Simulation summary

formula	symmetry	system	functional	remark	result
4H-silicon carbide	-	vacancy–vacancy complex (VC–VSi), 4H polytype, charge -3, spin 1/2, on the hexagonal site of C and the quasi-cubic site of Si, about Cs symmetry, nucleus: C with 4 Si at 1.87 to 1.91 Å, 1.87 Å from the atom with the most spin	PBEsol on HSE06 geometries	-	isotropic ¹³C hyperfine coupling constant 4.10 MHz; anisotropic ¹³C HFC A_aniso (A∥ = A_iso + 2A_aniso) 2.97 MHz; N↑ − N↓ in the atom's Voronoi cell 0.031 electrons
carbon (C)	Fd-3m	Cl on a lattice site (ClC), charge +2, spin 1/2, about C3v symmetry, nucleus: C with 3 C at 1.48 Å and 1 Cl at 2.05 Å, with the most spin	r²SCAN on HSE06 geometries	in a test radical the isotropic part was over 25% off the all-electron value	isotropic ¹³C hyperfine coupling constant 178 MHz; anisotropic ¹³C HFC A_aniso (A∥ = A_iso + 2A_aniso) 73.6 MHz